Computed values

When the B-C pair (B_Si–C_Si) in 4H-carborundum is calculated with r²SCAN, the lowest energy found at a separation of 4.36 Å relative to the nearest-neighbor pair (charge state -1) is -0.05 eV.
We ran r²SCAN on the O-vacancy pair (O_S–V_W) in tungstenite (tungsten(IV) sulfide) (P6_3/mmc) and found that its lowest energy found at a separation of 3.96 Å relative to the nearest-neighbor pair (charge state 0) is 0.37 eV, its lowest energy found at a separation of 4.6 Å relative to the nearest-neighbor pair (charge state 0) is 0.34 eV and its lowest energy found at a separation of 5.06 Å relative to the nearest-neighbor pair (charge state 0) is 0.12 eV.
We ran r²SCAN on Mg on Zn's site next to a vacancy of O in wurtzite ZnO (P63mc) and found that its lowest energy found at a separation of 3.23 Å relative to the nearest-neighbor pair (charge state +2) is -0.24 eV, its lowest energy found at a separation of 3.79 Å relative to the nearest-neighbor pair (charge state +2) is -0.25 eV and its lowest energy found at a separation of 4.57 Å relative to the nearest-neighbor pair (charge state +2) is -0.19 eV.
When Mg on Al's site next to Zn on Al's site in wurtzite AlN (P63mc) is calculated with r²SCAN, the lowest energy found at a separation of 4.37 Å relative to the nearest-neighbor pair (charge state -2) is -0.27 eV.
We ran r²SCAN on Hf on Zr's site next to Hf on Zr's site in monoclinic ZrO2 (P21/c) and found that its lowest energy found at a separation of 4.56 Å relative to the nearest-neighbor pair (charge state 0) is 0.00 eV.
We ran r²SCAN on the C-S pair (C_Ga–S_N) in GaN (gallium mononitride) and found that its lowest energy found at a separation of 3.23 Å relative to the nearest-neighbor pair (charge state +2) is 1.41 eV, its lowest energy found at a separation of 3.73 Å relative to the nearest-neighbor pair (charge state +2) is 1.05 eV, its lowest energy found at a separation of 3.74 Å relative to the nearest-neighbor pair (charge state +2) is 0.94 eV and its lowest energy found at a separation of 4.54 Å relative to the nearest-neighbor pair (charge state +2) is 0.70 eV.
We ran r²SCAN on the Ga-Ga pair (Ga_Mg–Ga_Mg) in MgO (magnesium monoxide) and found that its lowest energy found at a separation of 4.21 Å relative to the nearest-neighbor pair (charge state +2) is -0.02 eV.
We ran r²SCAN on the Sb-Si pair (Sb_Ge–Si_Ge) in Ge (germanium) and found that its lowest energy found at a separation of 4.01 Å relative to the nearest-neighbor pair (charge state +1) is -0.02 eV, its lowest energy found at a separation of 4.71 Å relative to the nearest-neighbor pair (charge state +1) is -0.02 eV and its lowest energy found at a separation of 5.68 Å relative to the nearest-neighbor pair (charge state +1) is -0.02 eV.
When In on Ga's site next to Si on As's site in zinc-blende GaAs (F-43m) is calculated with r²SCAN, the lowest energy found at a separation of 4.7 Å relative to the nearest-neighbor pair (charge state -1) is -0.10 eV.
When N on O's site next to N on O's site in rutile SnO2 (P42/mnm) is calculated with r²SCAN, the lowest energy found at a separation of 4.12 Å relative to the nearest-neighbor pair (charge state -2) is 0.00 eV, the lowest energy found at a separation of 4.13 Å relative to the nearest-neighbor pair (charge state -2) is 0.07 eV, the lowest energy found at a separation of 4.71 Å relative to the nearest-neighbor pair (charge state -2) is -0.02 eV and the lowest energy found at a separation of 4.76 Å relative to the nearest-neighbor pair (charge state -2) is -0.01 eV.
When B on Si's site next to a vacancy of Ge in zinc-blende SiGe (F-43m) (an ordered alloy) is calculated with r²SCAN (remark: B_Si–v_Ge(-1) can rearrange into a lower defect), the lowest energy found at a separation of 4.6 Å relative to the nearest-neighbor pair (charge state -1) is 0.22 eV.
When the Ta-Zr pair (Ta_Hf–Zr_Hf) in monoclinic hafnium(IV) oxide (P2_1/c) is calculated with r²SCAN, the lowest energy found at a separation of 4.54 Å relative to the nearest-neighbor pair (charge state +1) is 0.01 eV.
When the N-vacancy pair (N_O–V_O) in rutile germanium(IV) oxide is calculated with r²SCAN, the lowest energy found at a separation of 3.76 Å relative to the nearest-neighbor pair (charge state +1) is 0.62 eV, the lowest energy found at a separation of 3.82 Å relative to the nearest-neighbor pair (charge state +1) is 0.50 eV, the lowest energy found at a separation of 4.3 Å relative to the nearest-neighbor pair (charge state +1) is 0.92 eV and the lowest energy found at a separation of 4.41 Å relative to the nearest-neighbor pair (charge state +1) is 0.87 eV.
We ran r²SCAN on the Be-Be pair (Be_B–Be_B) in zinc-blende boron nitride and found that its lowest energy found at a separation of 3.61 Å relative to the nearest-neighbor pair (charge state -2) is -0.25 eV.
When Zn on Al's site next to a vacancy of O in α-Al2O3 (R-3c) is calculated with r²SCAN, the lowest energy found at a separation of 3.22 Å relative to the nearest-neighbor pair (charge state +1) is 0.90 eV, the lowest energy found at a separation of 3.43 Å relative to the nearest-neighbor pair (charge state +1) is 0.91 eV, the lowest energy found at a separation of 3.56 Å relative to the nearest-neighbor pair (charge state +1) is 0.82 eV, the lowest energy found at a separation of 3.86 Å relative to the nearest-neighbor pair (charge state +1) is 0.55 eV, the lowest energy found at a separation of 4.16 Å relative to the nearest-neighbor pair (charge state +1) is 0.54 eV and the lowest energy found at a separation of 4.33 Å relative to the nearest-neighbor pair (charge state +1) is 0.75 eV.
We ran r²SCAN on F on O's site next to Mg on Ga's site in beta-Ga2O3 (C2/m) and found that its lowest energy found at a separation of 3.53 Å relative to the nearest-neighbor pair (charge state 0) is 0.35 eV, its lowest energy found at a separation of 3.65 Å relative to the nearest-neighbor pair (charge state 0) is 0.43 eV and its lowest energy found at a separation of 4.4 Å relative to the nearest-neighbor pair (charge state 0) is 0.42 eV.
When the F-Mg pair (F_O–Mg_Zn) in InGaZnO4 (indium gallium zinc oxide) (P2/m) (ordered alloy structure) is calculated with r²SCAN, the lowest energy found at a separation of 3.85 Å relative to the nearest-neighbor pair (charge state +1) is 0.07 eV, the lowest energy found at a separation of 4.44 Å relative to the nearest-neighbor pair (charge state +1) is 0.06 eV and the lowest energy found at a separation of 4.95 Å relative to the nearest-neighbor pair (charge state +1) is 0.10 eV.
When Cd on In's site next to N on P's site in zinc-blende InP (F-43m) is calculated with r²SCAN, the lowest energy found at a separation of 4.9 Å relative to the nearest-neighbor pair (charge state -1) is 0.13 eV.
We ran r²SCAN on the F-La pair (F_O–La_Hf) in ordered Hf0.5Zr0.5O2 (Pc) (ordered alloy structure) and found that its lowest energy found at a separation of 3.55 Å relative to the nearest-neighbor pair (charge state 0) is 0.14 eV, its lowest energy found at a separation of 3.74 Å relative to the nearest-neighbor pair (charge state 0) is 0.15 eV, its lowest energy found at a separation of 4.45 Å relative to the nearest-neighbor pair (charge state 0) is 0.14 eV, its lowest energy found at a separation of 4.74 Å relative to the nearest-neighbor pair (charge state 0) is 0.12 eV, its lowest energy found at a separation of 4.77 Å relative to the nearest-neighbor pair (charge state 0) is 0.20 eV and its lowest energy found at a separation of 4.81 Å relative to the nearest-neighbor pair (charge state 0) is 0.11 eV.
When the W-Zr pair (W_In–Zr_In) in bixbyite diindium trioxide (Ia-3) is calculated with r²SCAN, the lowest energy found at a separation of 5.08 Å relative to the nearest-neighbor pair (charge state +4) is -0.09 eV and the lowest energy found at a separation of 5.13 Å relative to the nearest-neighbor pair (charge state +4) is -0.13 eV.
When the Bi-C pair (Bi_Si–C_Si) in Si (elemental silicon) is calculated with r²SCAN, the lowest energy found at a separation of 3.85 Å relative to the nearest-neighbor pair (charge state +1) is -0.08 eV, the lowest energy found at a separation of 4.52 Å relative to the nearest-neighbor pair (charge state +1) is 0.05 eV and the lowest energy found at a separation of 5.45 Å relative to the nearest-neighbor pair (charge state +1) is 0.00 eV.
We ran r²SCAN on F on O's site next to Ge on Y's site in cubic Y2O3 (Ia-3) and found that its lowest energy found at a separation of 4.97 Å relative to the nearest-neighbor pair (charge state +2) is 0.56 eV and its lowest energy found at a separation of 5.23 Å relative to the nearest-neighbor pair (charge state +2) is 0.36 eV.
We ran r²SCAN on the N-Si pair (N_P–Si_Ga) in GaP (gallium monophosphide) and found that its lowest energy found at a separation of 4.52 Å relative to the nearest-neighbor pair (charge state +1) is -0.11 eV.
When the Ge-Sn pair (Ge_C–Sn_C) in C (carbon) (Fd-3m) is calculated with r²SCAN (remark: Ge_C–Sn_C(0) may not be converged), the lowest energy found at a separation of 2.52 Å relative to the nearest-neighbor pair (charge state 0) is -3.62 eV, the lowest energy found at a separation of 2.95 Å relative to the nearest-neighbor pair (charge state 0) is -3.97 eV and the lowest energy found at a separation of 3.56 Å relative to the nearest-neighbor pair (charge state 0) is -3.55 eV.